Computed values

Ti2NbPd (110) surface (P4/mmm, No. 123), 6.7 Å thick film
functional: SOGGA
density of states within about 0.2 eV of the Fermi level: 1.604 states/eV per atom

Ta5Co (C2/m), (100) surface, 4.8 Å film
functional: PBEsol+SOC
density of states within about 0.2 eV of the Fermi level: 1.068 states/eV per atom
largest spin moment on one atom: 0.979 μB
largest orbital moment on one atom, in size: 0.071 μB

ordered In0.6Al0.4P (010) surface (C2/m, No. 12), 5.6 Å thick film
functional: r2SCAN+SOC
density of states within about 0.2 eV of the Fermi level: 0.444 states/eV per atom

HfMoN2 (100) surface (Pnma, No. 62), 10.9 Å thick film
functional: PBEsol
density of states within about 0.2 eV of the Fermi level: 0.377 states/eV per atom

Mg3Ga (0001) surface (R-3m, No. 166), 9.9 Å thick film
functional: r2SCAN
remark: doubtful: the k-mesh, or the interpolation on it, may be too coarse
density of states within about 0.2 eV of the Fermi level: 0.453 states/eV per atom

Pd7InSb2 (I4/mmm), (100) surface, 8.0 Å film
functional: HSE06
density of states within about 0.2 eV of the Fermi level: 0.337 states/eV per atom

SrIr2In2 (100) surface (P4/nmm, No. 129), 6.7 Å thick film
functional: PBEsol
density of states within about 0.2 eV of the Fermi level: 0.608 states/eV per atom

NbFeNi2 (100) surface (I4/mmm, No. 139), 3.6 Å thick film
functional: HSEsol
density of states within about 0.2 eV of the Fermi level: 0.349 states/eV per atom
spin polarisation near the Fermi level: -33.97 %
largest spin moment on one atom: 3.052 μB

Au5In2 (001) surface (C2/c, No. 15), 3.8 Å thick film
functional: PBEsol
density of states within about 0.2 eV of the Fermi level: 0.263 states/eV per atom

Bi2SbTe (10-10) surface (R-3m, No. 166), 6.6 Å thick film
functional: HSE06
density of states within about 0.2 eV of the Fermi level: 0.420 states/eV per atom

SrPd2GaSi (P4/nmm), (100) surface, 6.4 Å film
functional: HSE06
density of states within about 0.2 eV of the Fermi level: 0.435 states/eV per atom

Sc2Te (100) surface (C2/m, No. 12), 22.5 Å thick film
functional: HSE12s
density of states within about 0.2 eV of the Fermi level: 0.606 states/eV per atom

HfGe (Cmcm), (110) surface, 10.4 Å film
functional: r2SCAN
density of states within about 0.2 eV of the Fermi level: 0.485 states/eV per atom

Sr8Ca (I4/mmm), (001) surface, 11.8 Å film
functional: HSE06
density of states within about 0.2 eV of the Fermi level: 1.133 states/eV per atom

La2PtPd2 (001) surface (Immm, No. 71), 12.1 Å thick film
functional: PBEsol
density of states within about 0.2 eV of the Fermi level: 0.692 states/eV per atom

LaNiCuSi2 (100) surface (P4/nmm, No. 129), 8.2 Å thick film
functional: optPBE-vdW
density of states within about 0.2 eV of the Fermi level: 0.642 states/eV per atom